First-principles data

1. YHfZn2 (P4/mmm), Cd substituting for Zn, 1 in 16: r²SCAN density of states within about 0.4 eV of the Fermi level 0.624 states/eV per atom